First-principles data

compound & system & theory & remark & O-H distance of the newly formed bond in the product [Å] \\
\hline
amorphous SiO$_2$ surface bearing 4.1 OH per square nanometre & etch step (*O)SiF3 + HCl(g) → *OH + SiClF3(g) (HCl breaking the last Si-O back bond; once the site has reacted with 1 HF), Si site with initial d(Si–F) = 1.56, 1.57, 1.57 Å and d(Si–O) = 1.59 Å, 1.45 nm² supercell & r2SCAN+rVV10 & one patch of a glass that a learned potential made; one site of one small amorphous model; the surface is metastable, as it has a lower form & 0.97 \\